DFT (PBEsol) gives MnLiN in #31 a DOS near E<sub>F</sub> (about ±0.2 eV) of 0.312 states/eV per atom, a spin polarization P close to the Fermi level of -27.88 % and a maximum site-projected spin moment of 0.933 μ_B.
PET-OMat-S (machine-learned potential) predicts that V<sub>2</sub>Ta<sub>3</sub>CN<sub>4</sub> in #156 has a V/N of 10.2 A^3/atom.